Simulation summary

CH$_2$CHCH$_2$ on Si-terminated MnP-type RhSi(011) (cell axes b < a < c) pre-covered with 10.1 Si/nm², 1.58 nm² cell by r²SCAN+rVV10//rev-vdW-DF2 (remark: the same calculation in rev-vdW-DF2 missed its lab check on clean surfaces; the surface itself rearranges; an adsorbed state may be short-lived; the search may have missed a lower arrangement of the layer) → formation energy (against CH4(g) and H2(g)) 1.97 eV, change in adsorption energy from the clean surface (positive if weaker) -0.41 eV
sublimation 1/2 Al2(CH2SiMe3)4(OiPr)2(s) → AlC11H29OSi2(g) (CH2SiMe3 has SMILES C[Si](C)(C)[CH2-]), molecular crystal, space group P-1, 2 formula units per primitive cell, hypothetical packing copied from the In analogue by r²SCAN-D4//rev-vdW-DF2 (remark: the same calculation in rev-vdW-DF2 missed its lab check on differences between like compounds) → static sublimation energy (no vibrations) 192.9 kJ/mol, sublimation enthalpy at 298 K (estimated as the static energy minus 2RT) 188.0 kJ/mol
clean (0001) surface of ruthenium, band of the rock of CH3 bonded to three Ru (the lower in wavenumber of 2 such; one mode per cell) at the reacting site after the step SiMe3* → SiMe2* + Me* (earlier: SiMe3(NMe2) dissociates at its bond to NMe2), 1.0 nm² cell by GGA-PBEsol (remark: not checked against measurements; the product may have lower forms) → infrared intensity (per cell, field normal to the surface) 0.0 km/mol
α-cristobalite SiO2(101) with 4.9 single silanols per nm², reaction Mg-O-H* + Sn(NMe2)4 → Mg-O-Sn(NMe2)3* + HNMe2 (next cycle's ligand exchange; following O-H* + MgCp2 → O-Mg(C5H5)* + CpH and then O-Mg(C5H5)* + H2O → O-Mg(OH)* + CpH; the grafted Mg is bonded to two O and one OH of the surface), 1.63 nm² cell by rev-vdW-DF2//r²SCAN+rVV10 (remark: not checked against measurements; the reference surface relaxed to a lower form; the starting fragment isn't quite the equation's) → reaction energy (from the separated reactants to the separated products) -1.29 eV, reaction energy (from the separated reactants to the adsorbed products, before desorption) -2.25 eV, desorption energy of the gaseous product 0.96 eV